- Au/Al(111) (single adatom, 1.5% biaxial tensile strain): r²SCAN+rVV10 nearest Al neighbor distance at the minimum-energy binding site 2.48 Å, zad − z_top(clean) at the lowest-energy site 1.75 Å, Bader charge at the preferred adsorption site -1.46 e, magnitude of the adatom's Hirshfeld magnetic moment (spin only) at the lowest-energy site 0.00 μ_B, energy of the hcp hollow relative to the fcc hollow 0.049 eV